scandium(III) nitride (space group Fm-3m, no. 225) (under [110] uniaxial tensile stress) was studied in DFT-r2SCAN (remark: past the first instability in r2SCAN), where its [001] lateral strain at a longitudinal tensile strain of 22.5% equals -5.3 %, its [001] lateral strain at a longitudinal tensile strain of 25% equals -5.8 %, its [001] lateral strain at a longitudinal tensile strain of 27.5% equals -6.2 %, its [001] lateral strain at a longitudinal tensile strain of 30% equals -6.6 %, its [001] lateral strain at a longitudinal tensile strain of 32.5% equals -6.9 % and its [001] lateral strain at a longitudinal tensile strain of 35% equals -7.3 %.
zirconium(III) nitride (space group Fm-3m, no. 225) (constant hydrostatic P = −2 GPa, tension ∥ [100], other σij relaxed, σ and ε referenced to the state under P alone) was studied in DFT-r2SCAN, where its [010] lateral strain at a longitudinal tensile strain of 1% equals -0.2 %, its [010] lateral strain at a longitudinal tensile strain of 2.5% equals -0.4 %, its [010] lateral strain at a longitudinal tensile strain of 5% equals -0.8 % and its [010] lateral strain at a longitudinal tensile strain of 7.5% equals -1.1 %.
cobalt metal (space group P63/mmc, no. 194) (under [10-11] uniaxial tensile stress) was studied in DFT-PBEsol, where its lateral strain normal to both the tensile axis and [-12-10] at 8.8% elongation equals -10.4 % and its lateral strain normal to both the tensile axis and [-12-10] at 10% elongation equals -12.1 %.
Within DFT-r2SCAN, cadmium(II) selenide (space group F-43m, no. 216) (under [110] uniaxial tensile stress) is found to have a [001] lateral strain at a longitudinal tensile strain of 15% of -14.2 %, a [001] lateral strain at a longitudinal tensile strain of 17.5% of -17.1 %, a [001] lateral strain at a longitudinal tensile strain of 20% of -20.3 % and a [001] lateral strain at a longitudinal tensile strain of 22.5% of -23.5 %.
Within DFT-r2SCAN, SiO2 (space group P42/mnm) (rutile-type structure, in tension along [110], other stresses relaxed) (remark: past the first instability in r2SCAN) is found to have a [001] lateral strain at a longitudinal tensile strain of 5% of -1.2 %, a [001] lateral strain at a longitudinal tensile strain of 7.5% of -1.8 %, a [001] lateral strain at a longitudinal tensile strain of 10% of -2.3 %, a [001] lateral strain at a longitudinal tensile strain of 12.5% of -2.7 %, a [001] lateral strain at a longitudinal tensile strain of 15% of -3.1 % and a [001] lateral strain at a longitudinal tensile strain of 17.5% of -3.5 %.
ruthenium monosilicide (space group Pm-3m, no. 221) (under [111] uniaxial compressive stress) was studied in DFT-r2SCAN, where its transverse strain perpendicular to the loading direction and to [1-10] at 0.8% compressive strain equals 0.3 %, its transverse strain perpendicular to the loading direction and to [1-10] at 2% compressive strain equals 0.8 %, its transverse strain perpendicular to the loading direction and to [1-10] at 4% compressive strain equals 1.6 %, its transverse strain perpendicular to the loading direction and to [1-10] at 6% compressive strain equals 2.3 %, its transverse strain perpendicular to the loading direction and to [1-10] at 8% compressive strain equals 3.0 % and its transverse strain perpendicular to the loading direction and to [1-10] at 10% compressive strain equals 3.7 %.
Within DFT-r2SCAN, palladium monosilicide (space group Pnma, no. 62) (MnP prototype, b < a < c setting, [100] tensile loading, other stresses relaxed to zero) (remark: past the first instability in r2SCAN) is found to have a lateral strain normal to both the tensile axis and [010] at 15% elongation of 0.5 %, a lateral strain normal to both the tensile axis and [010] at 17.5% elongation of 0.6 % and a lateral strain normal to both the tensile axis and [010] at 20% elongation of 0.7 %.
niobium(III) nitride (space group Fm-3m, no. 225) (constant hydrostatic P = −2 GPa, tension ∥ [100], other σij relaxed, σ and ε referenced to the state under P alone) was studied in DFT-r2SCAN (remark: in r2SCAN the structure is unstable, or nearly so, even before it's strained), where its lateral strain normal to both the tensile axis and [010] at 1% elongation equals -0.2 %, its lateral strain normal to both the tensile axis and [010] at 2.5% elongation equals -0.4 %, its lateral strain normal to both the tensile axis and [010] at 5% elongation equals -0.9 %, its lateral strain normal to both the tensile axis and [010] at 7.5% elongation equals -1.3 %, its lateral strain normal to both the tensile axis and [010] at 10% elongation equals -1.7 % and its lateral strain normal to both the tensile axis and [010] at 12.5% elongation equals -2.1 %.
Within DFT-r2SCAN, cadmium monosulfide (space group F-43m, no. 216) (under [110] uniaxial tensile stress) is found to have a lateral strain normal to both the tensile axis and [001] at 1% elongation of 0.1 %, a lateral strain normal to both the tensile axis and [001] at 2.5% elongation of 0.2 %, a lateral strain normal to both the tensile axis and [001] at 5% elongation of 0.4 %, a lateral strain normal to both the tensile axis and [001] at 7.5% elongation of 0.8 %, a lateral strain normal to both the tensile axis and [001] at 10% elongation of 1.3 % and a lateral strain normal to both the tensile axis and [001] at 12.5% elongation of 1.8 %.
elemental ruthenium (space group Fm-3m, no. 225) (stretched along [111] with all other stress components relaxed to a constant 4 GPa hydrostatic pressure, stress and strain in excess of their hydrostatic values) was studied in DFT-r2SCAN (remark: past the first instability in r2SCAN), where its [1-10] lateral strain at a longitudinal tensile strain of 20% equals -2.7 %, its [1-10] lateral strain at a longitudinal tensile strain of 22.5% equals -3.0 % and its [1-10] lateral strain at a longitudinal tensile strain of 25% equals -3.4 %.
molybdenum hemicarbide (space group Pbcn, no. 60) (ζ-Fe2N structure type, a < c < b setting, uniaxial tensile stress along [001] with all other stress components relaxed to zero) was studied in DFT-r2SCAN (remark: past the first instability in r2SCAN), where its lateral strain normal to both the tensile axis and [100] at 15% elongation equals -3.2 %, its lateral strain normal to both the tensile axis and [100] at 17.5% elongation equals -3.8 %, its lateral strain normal to both the tensile axis and [100] at 20% elongation equals -4.1 %, its lateral strain normal to both the tensile axis and [100] at 22.5% elongation equals -4.5 %, its lateral strain normal to both the tensile axis and [100] at 25% elongation equals -4.7 % and its lateral strain normal to both the tensile axis and [100] at 27.5% elongation equals -5.0 %.
FeAl (space group Pm-3m) (in tension along [110], other stresses relaxed) was studied in DFT-r2SCAN (remark: a lower, probably false magnetic state was set aside; run without spin, though a magnetic state lies lower at the highest stress; past the first instability in r2SCAN), where its [001] lateral strain at a longitudinal tensile strain of 7.5% equals -3.1 %, its [001] lateral strain at a longitudinal tensile strain of 10% equals -3.7 %, its [001] lateral strain at a longitudinal tensile strain of 12.5% equals -4.1 %, its [001] lateral strain at a longitudinal tensile strain of 15% equals -4.4 %, its [001] lateral strain at a longitudinal tensile strain of 17.5% equals -4.8 % and its [001] lateral strain at a longitudinal tensile strain of 20% equals -5.0 %.
Within DFT-r2SCAN, indium monoarsenide (space group F-43m, no. 216) (stretched along [100] with all other stress components relaxed to a constant 8 GPa hydrostatic pressure, stress and strain in excess of their hydrostatic values) is found to have a [010] lateral strain at a longitudinal tensile strain of 1% of -0.4 %, a [010] lateral strain at a longitudinal tensile strain of 2.5% of -1.0 %, a [010] lateral strain at a longitudinal tensile strain of 5% of -2.0 %, a [010] lateral strain at a longitudinal tensile strain of 7.5% of -2.9 %, a [010] lateral strain at a longitudinal tensile strain of 10% of -3.8 % and a [010] lateral strain at a longitudinal tensile strain of 12.5% of -4.6 %.
Within DFT-r2SCAN, zinc monosulfide (space group P63mc, no. 186) (wurtzite, uniaxial tension along [2-1-10], all other stress components relaxed) is found to have a lateral strain normal to both the tensile axis and [0001] at 15% elongation of -6.5 %, a lateral strain normal to both the tensile axis and [0001] at 17.5% elongation of -7.6 %, a lateral strain normal to both the tensile axis and [0001] at 20% elongation of -8.9 %, a lateral strain normal to both the tensile axis and [0001] at 22.5% elongation of -10.2 %, a lateral strain normal to both the tensile axis and [0001] at 25% elongation of -11.5 % and a lateral strain normal to both the tensile axis and [0001] at 27.5% elongation of -12.9 %.
platinum dialuminide (space group Fm-3m, no. 225) (CaF2-type, tensile loading along [100] at a fixed hydrostatic tensile stress of 2 GPa, remaining stresses relaxed, σ and ε referenced to the hydrostatic state) was studied in DFT-r2SCAN (remark: past the first instability in r2SCAN), where its lateral strain normal to both the tensile axis and [010] at 40% elongation equals -10.5 %, its lateral strain normal to both the tensile axis and [010] at 42.5% elongation equals -10.8 %, its lateral strain normal to both the tensile axis and [010] at 45% elongation equals -11.0 %, its lateral strain normal to both the tensile axis and [010] at 47.5% elongation equals -11.3 %, its lateral strain normal to both the tensile axis and [010] at 50% elongation equals -11.5 % and its lateral strain normal to both the tensile axis and [010] at 52.5% elongation equals -11.7 %.
Within DFT-r2SCAN, titanium disilicide (space group Cmcm, no. 63) (C49 (a < c < b), tension along [010] with the remaining stresses relaxed) is found to have a lateral strain normal to both the tensile axis and [100] at 26.2% elongation of -3.9 % and a lateral strain normal to both the tensile axis and [100] at 27.5% elongation of -4.4 %.
Within DFT-r2SCAN, vanadium metal (space group Im-3m, no. 229) (under [111] uniaxial tensile stress) (remark: past the first instability in r2SCAN) is found to have a [1-10] lateral strain at a longitudinal tensile strain of 42.5% of -10.5 %.
Within DFT-r2SCAN, dinickel silicide (space group Pnma, no. 62) (Co2Si prototype, b < a < c setting, [100] tensile loading, other stresses relaxed to zero) is found to have a [010] lateral strain at a longitudinal tensile strain of 6.6% of -2.3 %, a [010] lateral strain at a longitudinal tensile strain of 6.9% of -2.4 %, a [010] lateral strain at a longitudinal tensile strain of 7.2% of -2.5 %, a [010] lateral strain at a longitudinal tensile strain of 7.5% of -2.6 % and a [010] lateral strain at a longitudinal tensile strain of 10% of -3.7 %.
Within r2SCAN+rVV10, stannic sulfide (space group P-3m1, no. 164) (1T phase, [10-10] uniaxial tensile loading, remaining stresses relaxed to zero) (remark: past the first instability in r2SCAN+rVV10) is found to have a lateral strain normal to both the tensile axis and [-12-10] at 15% elongation of -5.9 %, a lateral strain normal to both the tensile axis and [-12-10] at 17.5% elongation of -6.8 %, a lateral strain normal to both the tensile axis and [-12-10] at 18.8% elongation of -7.3 % and a lateral strain normal to both the tensile axis and [-12-10] at 20% elongation of -7.3 %.
cobalt monoaluminide (space group Pm-3m, no. 221) (stretched along [111] with all other stress components relaxed to a constant 4 GPa hydrostatic pressure, stress and strain in excess of their hydrostatic values) was studied in DFT-r2SCAN (remark: run without spin, though a magnetic state lies lower at the highest stress), where its [1-10] lateral strain at a longitudinal tensile strain of 30% equals -5.5 % and its [1-10] lateral strain at a longitudinal tensile strain of 32.5% equals -6.0 %.
Within DFT-r2SCAN, copper dialuminide (space group I4/mcm, no. 140) (C16 structure, uniaxial tension along [110], all other stress components relaxed) (remark: the structure may change to another form before the highest stress; past the first instability in r2SCAN) is found to have a lateral strain normal to both the tensile axis and [001] at 15% elongation of -5.9 %, a lateral strain normal to both the tensile axis and [001] at 17.5% elongation of -7.3 %, a lateral strain normal to both the tensile axis and [001] at 20% elongation of -8.7 %, a lateral strain normal to both the tensile axis and [001] at 22.5% elongation of -9.4 %, a lateral strain normal to both the tensile axis and [001] at 25% elongation of -9.6 % and a lateral strain normal to both the tensile axis and [001] at 26.2% elongation of -9.8 %.
Within DFT-r2SCAN, niobium trialuminide (space group I4/mmm, no. 139) (D0₂₂, uniaxial tension along [001], other stresses relaxed) is found to have a lateral strain normal to both the tensile axis and [100] at 1% elongation of -0.1 %, a lateral strain normal to both the tensile axis and [100] at 2.5% elongation of -0.3 %, a lateral strain normal to both the tensile axis and [100] at 5% elongation of -0.5 %, a lateral strain normal to both the tensile axis and [100] at 7.5% elongation of -0.7 %, a lateral strain normal to both the tensile axis and [100] at 10% elongation of -0.9 % and a lateral strain normal to both the tensile axis and [100] at 12.5% elongation of -1.0 %.
Within DFT-r2SCAN, hafnium metal (space group P63/mmc, no. 194) (under [10-10] uniaxial tensile stress) is found to have a [-12-10] lateral strain at a longitudinal tensile strain of 1% of -0.3 %, a [-12-10] lateral strain at a longitudinal tensile strain of 2.5% of -0.7 % and a [-12-10] lateral strain at a longitudinal tensile strain of 5% of -1.3 %.
Within DFT-r2SCAN, Ag3Sn (space group Pmmn, no. 59) (D0a, cell axes b < c < a, [001] uniaxial tensile loading, transverse and shear stresses relaxed) is found to have a [100] lateral strain at a longitudinal tensile strain of 13.8% of -3.1 % and a [100] lateral strain at a longitudinal tensile strain of 15% of -3.3 %.
Within DFT-r2SCAN, common salt (space group Fm-3m, no. 225) (under [100] uniaxial tensile stress) is found to have a lateral strain normal to both the tensile axis and [010] at 1% elongation of -0.2 %, a lateral strain normal to both the tensile axis and [010] at 2.5% elongation of -0.4 %, a lateral strain normal to both the tensile axis and [010] at 5% elongation of -0.7 %, a lateral strain normal to both the tensile axis and [010] at 7.5% elongation of -1.0 %, a lateral strain normal to both the tensile axis and [010] at 8.1% elongation of -1.1 % and a lateral strain normal to both the tensile axis and [010] at 8.8% elongation of -1.1 %.
An ordered alloy with Si on 1 of 8 In sites in InP (space group F-43m) (neutral In7SiP8 cell of symmetry F-43m, in tension along [111], other stresses relaxed) was studied in DFT-r2SCAN, where its [1-10] lateral strain at a longitudinal tensile strain of 1% equals -0.3 %, its [1-10] lateral strain at a longitudinal tensile strain of 2.5% equals -0.8 %, its [1-10] lateral strain at a longitudinal tensile strain of 5% equals -1.4 %, its [1-10] lateral strain at a longitudinal tensile strain of 7.5% equals -1.9 %, its [1-10] lateral strain at a longitudinal tensile strain of 10% equals -2.4 % and its [1-10] lateral strain at a longitudinal tensile strain of 12.5% equals -2.6 %.
Within DFT-r2SCAN, BaSnO3 (space group Pm-3m) (cubic perovskite structure, in tension along [111], other stresses relaxed) is found to have a [1-10] lateral strain at a longitudinal tensile strain of 1% of -0.2 %, a [1-10] lateral strain at a longitudinal tensile strain of 2.5% of -0.6 %, a [1-10] lateral strain at a longitudinal tensile strain of 5% of -1.1 %, a [1-10] lateral strain at a longitudinal tensile strain of 7.5% of -1.5 % and a [1-10] lateral strain at a longitudinal tensile strain of 10% of -1.9 %.
Within DFT-r2SCAN, TiB2 (space group P6/mmm) (AlB2-type structure, in tension along [0001], other stresses relaxed) is found to have a lateral strain normal to both the tensile axis and [2-1-10] at 15% elongation of -1.3 %, a lateral strain normal to both the tensile axis and [2-1-10] at 17.5% elongation of -1.5 %, a lateral strain normal to both the tensile axis and [2-1-10] at 20% elongation of -1.6 %, a lateral strain normal to both the tensile axis and [2-1-10] at 22.5% elongation of -1.8 % and a lateral strain normal to both the tensile axis and [2-1-10] at 25% elongation of -1.8 %.
Within DFT-r2SCAN, AlAs (space group F-43m) (in tension along [211], other stresses relaxed) is found to have a [01-1] lateral strain at a longitudinal tensile strain of 1% of -0.3 %, a [01-1] lateral strain at a longitudinal tensile strain of 2.5% of -0.7 %, a [01-1] lateral strain at a longitudinal tensile strain of 5% of -1.3 %, a [01-1] lateral strain at a longitudinal tensile strain of 7.5% of -1.9 %, a [01-1] lateral strain at a longitudinal tensile strain of 10% of -2.2 % and a [01-1] lateral strain at a longitudinal tensile strain of 12.5% of -2.6 %.
Within DFT-r2SCAN, an ordered alloy formed by replacing 1 out of every 16 Mo atoms with Li in molybdenum (space group Im-3m, no. 229) (Mo15Li (Pm-3m), neutral cell, [100] uniaxial tension with lateral and shear stresses relaxed) is found to have a [010] lateral strain at a longitudinal tensile strain of 13.9% of -3.8 %, a [010] lateral strain at a longitudinal tensile strain of 15% of -4.2 %, a [010] lateral strain at a longitudinal tensile strain of 16.2% of -4.7 % and a [010] lateral strain at a longitudinal tensile strain of 17.5% of -5.3 %.
Within DFT-r2SCAN, tungsten monocarbide (space group P-6m2, no. 187) (WC prototype, [0001] tensile loading, all other stresses zero) (remark: past the first instability in r2SCAN) is found to have a [2-1-10] lateral strain at a longitudinal tensile strain of 30% of -4.3 %, a [2-1-10] lateral strain at a longitudinal tensile strain of 32.5% of -4.7 % and a [2-1-10] lateral strain at a longitudinal tensile strain of 35% of -5.1 %.
Within DFT-r2SCAN, trimolybdenum silicide (space group Pm-3n, no. 223) (Cr3Si prototype, [100] tensile loading, all other stresses zero) is found to have a [010] lateral strain at a longitudinal tensile strain of 1% of -0.2 %, a [010] lateral strain at a longitudinal tensile strain of 2.5% of -0.6 %, a [010] lateral strain at a longitudinal tensile strain of 5% of -1.1 %, a [010] lateral strain at a longitudinal tensile strain of 7.5% of -1.5 %, a [010] lateral strain at a longitudinal tensile strain of 10% of -2.0 % and a [010] lateral strain at a longitudinal tensile strain of 12.5% of -2.4 %.